Simulation summary

Calculations on C12H12Cl4N2Pd (P-1) with r2SCAN+rVV10 yield an E$_{f}$ of -0.21 eV atom⁻¹.
Calculations on C$_{12}$H$_{14}$CaN$_{4}$O$_{8}$ (No. 15) with r2SCAN with spin–orbit coupling yield a spin splitting of the valence band of 0.00 meV, a spin-splitting coefficient α$_{VB}$ of 0.00 eV Å, a spin-splitting energy ΔE (CB) of 0.00 meV and a spin-splitting parameter α of the conduction band of 0.00 eV Å.
With r2SCAN+rVV10, we obtain for C6H14I4N2O2Zn (P-1) a 2p orbital population per N atom (occupied states) of 3.9, a barycentre of the filled part of the N 2p band referenced to the valence band edge E$_{v}$ of -8.71 eV, a 1s orbital population per H atom (occupied states) of 0.5, a barycentre of the filled part of the H 1s band referenced to the valence band edge E$_{v}$ of -7.61 eV, a 3d orbital population per Zn atom (occupied states) of 10 and a barycentre of the filled part of the Zn 3d band referenced to the valence band edge E$_{v}$ of -5.83 eV.
Calculations on CuNi$_{3}$O$_{6}$ (No. 65) with r2SCAN+U yield a μ_Cu of 0.08 μB.
With DFT-r2SCAN, we obtain for Y3CuAu2Cd2In (Amm2) an Y 4d contribution to N(E$_{F}$) in states per eV per Y atom of 1.10, a Cu 3d contribution to N(E$_{F}$) in states per eV per Cu atom of 0.073, an Au 5d contribution to N(E$_{F}$) in states per eV per Au atom of 0.069, a Cd 4d contribution to N(E$_{F}$) in states per eV per Cd atom of 0.013, an In 5s contribution to N(E$_{F}$) in states per eV per In atom of 0.052 and an In 5p contribution to N(E$_{F}$) in states per eV per In atom of 0.57.
With DFT-r2SCAN, we obtain for Hf$_{2}$NbRh$_{5}$ (No. 55) a density of states at the Fermi energy of 0.40 per eV per atom.
Calculations on Ti$_{3}$GeC (No. 63) with DFT-r2SCAN yield a 3d orbital population per Ti atom (occupied states) of 2.9, an E$_{F}$-referenced center of mass of the occupied Ti 3d partial DOS of -2.01 eV, a 4s orbital population per Ge atom (occupied states) of 1.4, an E$_{F}$-referenced center of mass of the occupied Ge 4s partial DOS of -9.13 eV, a 4p orbital population per Ge atom (occupied states) of 3.2 and an E$_{F}$-referenced center of mass of the occupied Ge 4p partial DOS of -3.04 eV.
With DFT-r2SCAN, we obtain for CoAl12 (Im-3) a mean net atomic charge of Co from Bader analysis of -2.72 e and a mean net atomic charge of Al from Bader analysis of 0.23 e.
Calculations on Fr$_{2}$NaEuI$_{6}$ (No. 225) with r2SCAN+rVV10 yield an E$_{f}$ of -1.56 eV atom⁻¹.
With DFT-r2SCAN, we obtain for Ta$_{3}$GeB (No. 63) a Fermi-level DOS including spin-orbit effects of 0.19 per eV per atom.
Calculations on Hf4Mn3Ru (P4/mmm) with DFT-r2SCAN yield a resistivity–mean free path product along the worst axis of 35.5 ×10⁻¹⁶ Ω m² and a current spin polarization of -7 %.
Calculations on C$_{10}$H$_{10}$F$_{3}$NO$_{7}$ (No. 2) with r2SCAN+rVV10 shifted to the HSE06 gap yield an optical absorption edge at 1 μm⁻¹ (direct transitions only) of 6.33 eV, a computed absorption edge offset above E$_{g}$ of 0.01 eV, an optical absorption edge at 10 μm⁻¹ (direct transitions only) of 6.74 eV, a 589 nm absorption coefficient due to k-conserving transitions of 0.00 per μm and an ideal PCE at 0.5 μm absorber thickness (direct transitions only) of 0.0 %.
Calculations on Ba$_{5}$Au$_{2}$Ga$_{2}$ (No. 64) with DFT-r2SCAN yield a shortest Ga–Ga bond length of 2.48 Å, a closest Ba–Au contact distance of 3.33 Å and a closest Ba–Ga contact distance of 3.51 Å.
With DFT-r2SCAN, we obtain for Ti$_{2}$CoPt (No. 10) a closest Ti–Co contact distance of 2.49 Å and a closest Ti–Pt contact distance of 2.66 Å.
Calculations on LaCrSb3 (Pbcm) with r2SCAN+rVV10 yield a Fermi-level DOS including spin-orbit effects of 0.43 per eV per atom.
With DFT-r2SCAN, we obtain for NaZnMoO$_{4}$(OH) (No. 62) a 3d orbital population per Zn atom (occupied states) of 9.9, a barycentre of the filled part of the Zn 3d band referenced to the valence band edge E$_{v}$ of -4.18 eV, a 4d orbital population per Mo atom (occupied states) of 3.4, a barycentre of the filled part of the Mo 4d band referenced to the valence band edge E$_{v}$ of -4.38 eV, a 2p orbital population per O atom (occupied states) of 4.9 and a barycentre of the filled part of the O 2p band referenced to the valence band edge E$_{v}$ of -2.79 eV.